Computed values

Q: What does r2SCAN give for an In atom (neighbours O at 2.11, 2.12, 2.14, 2.19, 2.24 and 2.38 Å; nearest metal In at 3.13 Å; 4.39 Å from the defect) at an O vacancy with one H 2.0 Å away (charge 0; as H on metal; the missing O was bonded to 3 In and 1 Zn; the metals nearest to the vacant site are In at 1.9 Å, Ga at 1.9 Å, In at 2.5 Å, In at 3.0 Å and Zn at 3.0 Å) in amorphous multicomponent oxide with In, Ga and Zn cations in a mole ratio of 4:1:1 (remark: a learned potential made the glass; the structure isn't a minimum in HSE06; it may ionize in a larger cell; this form is never the stable one in HSE06)?
A: The net s spin on the atom (in its PAW sphere) is 0.001 electrons, the net p spin on the atom (in its PAW sphere) is 0.000 electrons and the net d spin on the atom (in its PAW sphere) is 0.000 electrons.

Q: What does LAK on r²SCAN geometries give for a Ga atom (neighbours O at 1.85, 1.88, 1.89, 1.97 and 2.04 Å; nearest metal Zn at 2.85 Å; 3.62 Å from the defect) at an O vacancy (charge +1; the missing O was bonded to 2 Ga and 1 Zn; nearest metals Ga at 1.6 Å, Zn at 1.8 Å, Ga at 3.1 Å, Zn at 3.3 Å and Ga at 3.5 Å) in amorphous Ga-Zn oxide (Ga:Zn = 2:1) (remark: a learned potential made the glass; this form is never the stable one in HSE06)?
A: The net s spin on the atom (in its PAW sphere) is 0.002 electrons, the net p spin on the atom (in its PAW sphere) is 0.001 electrons and the net d spin on the atom (in its PAW sphere) is 0.001 electrons.

Q: What does r2SCAN give for an In atom (neighbours O at 2.09, 2.11, 2.14, 2.14 and 2.29 Å; nearest metal Ga at 3.08 Å; 3.05 Å from the defect) at an O vacancy with two H 3.0 Å away (charge +1; as H2; the missing O was bonded to 1 Ga and 2 Zn; the metals nearest to the vacant site are Ga at 1.8 Å, Zn at 2.6 Å, Zn at 2.8 Å, In at 3.1 Å and Ga at 3.7 Å) in InGaZnO4 (amorphous, low density, 4.75 g/cm³) (remark: a learned potential made the glass; the structure isn't a minimum in HSE06; this form is never the stable one in HSE06)?
A: The net s spin on the atom (in its PAW sphere) is -0.001 electrons, the net p spin on the atom (in its PAW sphere) is -0.002 electrons and the net d spin on the atom (in its PAW sphere) is 0.001 electrons.

Task: estimate the r2SCAN result for an O atom (neighbours Ga at 1.85 Å (which has 5 O), Ga at 1.87 Å (4 O), Ga at 1.91 Å (3 O); 5.02 Å from the defect) at an O vacancy holding one H (charge 0; as H on metal; the missing O was bonded to 3 Ga; nearest metals Ga at 1.9 Å, Ga at 2.1 Å, Ga at 2.1 Å, Ga at 3.1 Å and Ga at 3.6 Å) in non-crystalline Ga2O3 (remark: a learned potential made the glass; this form is never the stable one in HSE06).
Answer: net s spin on the atom (in its PAW sphere) 0.012 electrons and net p spin on the atom (in its PAW sphere) 0.049 electrons

Q: What does HSE06 on r²SCAN geometries give for an O atom (neighbours Zn at 1.98 Å (which has 4 O), Zn at 2.03 Å (4 O), In at 2.11 Å (3 O), In at 2.34 Å (5 O); 3.35 Å from the defect) at an O vacancy with one H 2.7 Å away (charge 0; as H on metal; the missing O was bonded to 1 In and 2 Zn; the metals nearest to the vacant site are In at 1.7 Å, Zn at 2.2 Å, Zn at 2.5 Å, Zn at 2.6 Å and Zn at 3.1 Å) in amorphous oxide of In and Zn in the atomic ratio 1:5 (remark: a learned potential made the glass; this form is never the stable one in HSE06)?
A: The net s spin on the atom (in its PAW sphere) is 0.003 electrons and the net p spin on the atom (in its PAW sphere) is 0.052 electrons.

Q: What does HSE06 on r²SCAN geometries give for an In atom (neighbours O at 2.05, 2.06, 2.13, 2.17 and 2.20 Å; nearest metal In at 3.38 Å; 5.12 Å from the defect) at an O vacancy with one H 2.7 Å away (charge 0; as H on metal; the missing O was bonded to 1 In, 1 Ga and 2 Zn; the metals nearest to the vacant site are Ga at 1.7 Å, In at 2.0 Å, Zn at 2.8 Å, Zn at 3.0 Å and Zn at 3.0 Å) in amorphous multicomponent oxide with In, Ga and Zn cations in a mole ratio of 3:1:2 (remark: a learned potential made the glass; it may ionize in a larger cell; this form is never the stable one in HSE06)?
A: The net s spin on the atom (in its PAW sphere) is 0.003 electrons, the net p spin on the atom (in its PAW sphere) is 0.002 electrons and the net d spin on the atom (in its PAW sphere) is 0.001 electrons.

Task: estimate the LAK on r²SCAN geometries result for an O atom (neighbours Ga at 1.81 Å (which has 3 O), Ga at 1.96 Å (4 O), Zn at 2.11 Å (6 O); 2.78 Å from the defect) at an O vacancy (charge +1; the missing O was bonded to 3 Ga; nearest metals Ga at 1.5 Å, Ga at 1.7 Å, Ga at 3.0 Å, Ga at 3.2 Å and Ga at 3.6 Å) in amorphous oxide of Ga and Zn in the atomic ratio 5:1 (remark: a learned potential made the glass; this form is never the stable one in HSE06).
Answer: net s spin on the atom (in its PAW sphere) 0.005 electrons and net p spin on the atom (in its PAW sphere) 0.063 electrons

Task: estimate the r2SCAN result for a Ga atom (neighbours O at 1.79, 1.83, 1.85 and 1.90 Å; nearest metal Ga at 2.89 Å; 3.77 Å from the defect) at an O vacancy holding one H (charge 0; as H on metal; the missing O was bonded to 1 In and 2 Ga; nearest metals Ga at 1.7 Å, In at 1.9 Å, Ga at 2.3 Å, Ga at 3.3 Å and In at 3.4 Å) in amorphous oxide of In and Ga in the atomic ratio 1:5 (remark: a learned potential made the glass; this form is never the stable one in HSE06).
Answer: net s spin on the atom (in its PAW sphere) 0.004 electrons, net p spin on the atom (in its PAW sphere) 0.004 electrons and net d spin on the atom (in its PAW sphere) 0.001 electrons

Q: What does LAK on r²SCAN geometries give for a Zn atom (neighbours O at 1.94, 1.95 and 1.96 Å; nearest metal Zn at 2.51 Å; 2.25 Å from the defect) with the most spin in its sphere at an O vacancy holding one H (charge 0; as H on metal; the missing O was bonded to 5 Zn; nearest metals Zn at 2.0 Å, Zn at 2.2 Å, Zn at 2.2 Å, Zn at 2.4 Å and Zn at 2.5 Å) in amorphous oxide of Ga and Zn in the atomic ratio 1:5 (remark: a learned potential made the glass; it may ionize in a larger cell; this form is never the stable one in HSE06)?
A: The net s spin on the atom (in its PAW sphere) is 0.075 electrons, the net p spin on the atom (in its PAW sphere) is 0.063 electrons and the net d spin on the atom (in its PAW sphere) is 0.005 electrons.

Task: estimate the r2SCAN result for a Ga atom (neighbours O at 1.83, 1.85, 1.86 and 1.88 Å; nearest metal Zn at 3.01 Å; 6.36 Å from the defect) at an O vacancy holding one H (charge 0; as H on metal; the missing O was bonded to 2 Ga and 2 Zn; nearest metals Zn at 1.8 Å, Ga at 2.1 Å, Zn at 2.6 Å, Ga at 2.8 Å and Zn at 3.1 Å) in amorphous oxide of Ga and Zn in the atomic ratio 1:1 (remark: a learned potential made the glass; it may ionize in a larger cell; this form is never the stable one in HSE06).
Answer: net s spin on the atom (in its PAW sphere) 0.004 electrons, net p spin on the atom (in its PAW sphere) -0.001 electrons and net d spin on the atom (in its PAW sphere) 0.000 electrons

Task: estimate the LAK on r²SCAN geometries result for an In atom (neighbours O at 2.04, 2.11, 2.12, 2.14 and 2.28 Å; nearest metal Zn at 3.04 Å; 2.24 Å from the defect) at an O vacancy with one H 2.7 Å away (charge 0; as H on metal; the missing O was bonded to 2 In and 1 Zn; the metals nearest to the vacant site are In at 1.7 Å, Zn at 2.1 Å, In at 2.2 Å, In at 3.1 Å and Zn at 3.7 Å) in amorphous oxide of In and Zn in the atomic ratio 1:1 (remark: a learned potential made the glass; this form is never the stable one in HSE06).
Answer: net s spin on the atom (in its PAW sphere) -0.001 electrons, net p spin on the atom (in its PAW sphere) 0.000 electrons and net d spin on the atom (in its PAW sphere) 0.005 electrons

Q: What does r2SCAN give for an H atom (neighbours In at 2.07 Å (which has 5 O), In at 2.15 Å (5 O), In at 2.25 Å (4 O); nearest O at 2.60 and 2.69 Å) at an O vacancy with one H 2.5 Å away (charge 0; as H on metal; the missing O was bonded to 3 In and 1 Zn; the metals nearest to the vacant site are In at 2.0 Å, In at 2.4 Å, In at 2.5 Å, In at 2.5 Å and Zn at 3.7 Å) in amorphous oxide of In and Zn in the atomic ratio 5:1 (remark: a learned potential made the glass; it may ionize in a larger cell; this form is never the stable one in HSE06)?
A: The net s spin on the atom (in its PAW sphere) is 0.020 electrons.

Task: estimate the HSE06 on r²SCAN geometries result for an In atom (neighbours O at 2.02, 2.10 and 2.30 Å; H at 1.90 Å; nearest metal In at 3.06 Å; 1.77 Å from the defect) at an O vacancy holding one H (charge 0; as H on metal; the missing O was bonded to 3 In; nearest metals In at 1.8 Å, In at 2.3 Å, In at 2.3 Å, Zn at 3.1 Å and In at 3.5 Å) in amorphous oxide of In and Zn in the atomic ratio 2:1 (remark: a learned potential made the glass; it may ionize in a larger cell; this form is never the stable one in HSE06).
Answer: net s spin on the atom (in its PAW sphere) 0.028 electrons, net p spin on the atom (in its PAW sphere) 0.047 electrons and net d spin on the atom (in its PAW sphere) 0.012 electrons

Task: estimate the LAK on r²SCAN geometries result for an In atom (neighbours O at 2.06, 2.11, 2.20, 2.28 and 2.60 Å; nearest metal In at 3.23 Å; 2.1 Å from the defect) at an O vacancy holding one H (charge 0; as H on metal; the missing O was bonded to 2 In and 2 Zn; nearest metals Zn at 2.0 Å, In at 2.1 Å, In at 2.1 Å, Zn at 3.2 Å and Zn at 3.5 Å) in amorphous multicomponent oxide with In, Ga and Zn cations in a mole ratio of 5:1:3 (remark: a learned potential made the glass; it may ionize in a larger cell; this form is never the stable one in HSE06).
Answer: net s spin on the atom (in its PAW sphere) 0.037 electrons, net p spin on the atom (in its PAW sphere) 0.027 electrons and net d spin on the atom (in its PAW sphere) 0.007 electrons

Task: estimate the r2SCAN result for an In atom (neighbours O at 2.16, 2.17, 2.18, 2.20, 2.22 and 2.28 Å; nearest metal Ga at 3.24 Å; 5.4 Å from the defect) at an O vacancy holding one H (charge 0; as H on metal; the missing O was bonded to 2 In and 2 Ga; nearest metals Ga at 2.0 Å, Ga at 2.0 Å, In at 2.5 Å, In at 2.5 Å and In at 3.5 Å) in amorphous multicomponent oxide with In, Ga and Zn cations in a mole ratio of 2:3:1 (remark: a learned potential made the glass; this form is never the stable one in HSE06).
Answer: net s spin on the atom (in its PAW sphere) 0.004 electrons, net p spin on the atom (in its PAW sphere) 0.002 electrons and net d spin on the atom (in its PAW sphere) 0.001 electrons

Q: What does HSE06 on r²SCAN geometries give for an O atom (neighbours Ga at 1.82 Å (which has 3 O), In at 2.19 Å (6 O), In at 2.24 Å (6 O), In at 2.56 Å (6 O); 2.87 Å from the defect) at an O vacancy (charge +1; the missing O was bonded to 2 In and 1 Ga; nearest metals Ga at 1.7 Å, In at 2.3 Å, In at 2.4 Å, In at 3.1 Å and Ga at 3.5 Å) in amorphous oxide of In and Ga in the atomic ratio 3:1 (remark: a learned potential made the glass; this form is never the stable one in HSE06)?
A: The net s spin on the atom (in its PAW sphere) is 0.004 electrons and the net p spin on the atom (in its PAW sphere) is 0.062 electrons.

Q: What does HSE06 on r²SCAN geometries give for an O atom (neighbours Ga at 1.84 Å (which has 4 O), Ga at 1.88 Å (3 O), Zn at 1.97 Å (4 O); 3.0 Å from the defect) at an O vacancy holding one H (charge 0; as H on metal; the missing O was bonded to 1 Ga and 3 Zn; nearest metals Zn at 1.6 Å, Ga at 1.8 Å, Zn at 2.2 Å, Zn at 2.7 Å and Zn at 3.5 Å) in amorphous In-Ga-Zn oxide (In:Ga:Zn = 1:3:6) (remark: a learned potential made the glass; this form is never the stable one in HSE06)?
A: The net s spin on the atom (in its PAW sphere) is 0.005 electrons and the net p spin on the atom (in its PAW sphere) is 0.037 electrons.

Q: What does LAK on r²SCAN geometries give for an H atom (neighbours Ga at 1.58 Å (which has 3 O), Ga at 2.13 Å (3 O); nearest O at 2.58 and 2.76 Å) at an O vacancy holding one H (charge 0; as H on metal; the missing O was bonded to 1 In and 2 Ga; nearest metals Ga at 1.8 Å, Ga at 1.9 Å, In at 2.5 Å, In at 3.3 Å and Ga at 3.4 Å) in amorphous oxide of In and Ga in the atomic ratio 1:2 (remark: a learned potential made the glass; this form is never the stable one in HSE06)?
A: The net s spin on the atom (in its PAW sphere) is 0.012 electrons.

Q: What does LAK on r²SCAN geometries give for an In atom (neighbours O at 2.07, 2.09, 2.18 and 2.21 Å; nearest metal Zn at 2.99 Å; 2.61 Å from the defect) at an O vacancy holding one H (charge 0; as H on metal; the missing O was bonded to 2 In and 2 Zn; nearest metals In at 2.0 Å, Zn at 2.1 Å, Zn at 2.3 Å, In at 2.6 Å and Zn at 2.7 Å) in amorphous oxide of In and Zn in the atomic ratio 1:3 (remark: a learned potential made the glass; it may ionize in a larger cell; this form is never the stable one in HSE06)?
A: The net s spin on the atom (in its PAW sphere) is 0.034 electrons, the net p spin on the atom (in its PAW sphere) is 0.039 electrons and the net d spin on the atom (in its PAW sphere) is 0.013 electrons.

Task: estimate the HSE06 on r²SCAN geometries result for an H atom (neighbours Ga at 1.69 Å (which has 4 O), In at 1.91 Å (3 O); nearest O at 2.60 and 2.64 Å) at an O vacancy holding one H (charge 0; as H on metal; the missing O was bonded to 2 In and 1 Zn; nearest metals Zn at 1.9 Å, In at 1.9 Å, In at 2.9 Å, In at 2.9 Å and Ga at 3.2 Å) in amorphous multicomponent oxide with In, Ga and Zn cations in a mole ratio of 4:2:3 (remark: a learned potential made the glass; this form is never the stable one in HSE06).
Answer: net s spin on the atom (in its PAW sphere) 0.037 electrons

Q: What does r2SCAN give for an In atom (neighbours O at 2.04, 2.05, 2.10 and 2.28 Å; nearest metal Ga at 3.07 Å; 2.33 Å from the defect) at an O vacancy with one H 3.4 Å away (charge 0; as H on metal; the missing O was bonded to 3 In and 1 Ga; the metals nearest to the vacant site are In at 1.6 Å, Ga at 2.2 Å, In at 2.3 Å, In at 3.3 Å and Ga at 3.6 Å) in amorphous oxide of In and Ga in the atomic ratio 1:1 (remark: a learned potential made the glass; this form is never the stable one in HSE06)?
A: The net s spin on the atom (in its PAW sphere) is 0.025 electrons, the net p spin on the atom (in its PAW sphere) is 0.034 electrons and the net d spin on the atom (in its PAW sphere) is 0.013 electrons.